r2SCAN meta-GGA predicts that a Zn atom (bonded to 4 O; 2.70 Å from the defect) at interstitial H (charge -1; as H on metal; nearest metals Zn at 1.6 Å, Ga at 1.9 Å, Zn at 2.7 Å, Zn at 3.0 Å and Zn at 3.6 Å) in amorphous InGaZnO4 (remark: not checked against measurements; a learned potential made the glass; usually not the lowest form at this charge; without the cell's charged background, about 0.2 eV higher per unit of positive charge; with the core hole its sign may differ) has a Zn 1s XPS binding energy shift (initial-state approximation) referenced to the mean of all Zn sites in the defect-free film of -0.05 eV and a Zn 1s binding energy shift in the initial-state approximation, relative to the same atom without the defect of -0.09 eV.